Simulation summary

compound  symmetry  system  theory  remark  result
Pd$_{2}$Se$_{3}$  R$\bar{3}$c  (0001) slab, 10.9 Å thick film  PET-OMat-S (machine-learned potential)  -  surface energy 0.12 J m⁻²
FeTa$_{2}$V  P4/mmm  (110) slab, 6.5 Å thick film  PBEsol+DMFT  -  largest lasting magnetic moment of any d shell in the paramagnetic regime 1.078 μ_B; maximum equal-time d-shell moment 2.148 μ_B; effective mass enhancement 1.619
fluorite-type titanium hydride  -  (111) slab, 10.1 Å thick film  PBEsol  doubtful: the average over energy may be far from the value at the Fermi level itself, and can even change the other way  DOS near E$_{F}$ (about ±0.2 eV) 0.727 states/eV per atom
Ga4AlSb5  F222  Ge substituting for Sb (site 3 of 3), 1 in 15  HSE06  doubtful: it includes the strain energy of another functional's geometry  ΔE$_{sub}$ 0.31 eV
AsCu$_{3}$S$_{4}$  Pmn2$_{1}$  Ir replacing As ($\mathrm{Ir_{As}}$), on 1 of 4 sublattice sites  LDA  doubtful: it includes the strain energy of another functional's geometry  ΔE$_{sub}$ 0.38 eV
Mg$_{2}$O$_{6}$WZn  R3  Sb replacing Mg ($\mathrm{Sb_{Mg}}$) (site 2 of 2), on 1 of 8 sublattice sites  AK13  -  calculated largest E$_{g}$ near the Fermi energy 1.873 eV; calculated E$_{gap}$ (HOMO-LUMO) 0.000 eV
InPt$_{5}$  C2/m  -  HSE06  -  calculated energy band gap 0.00 eV
Pb$_{6}$STe$_{5}$  P$\bar{1}$  neutral Cu interstitial ($\mathrm{Cu_{i}}$), relative to the pure elements, supercell of 24 atoms  LDA  doubtful: it includes the strain energy of another functional's geometry  defect formation energy 1.16 eV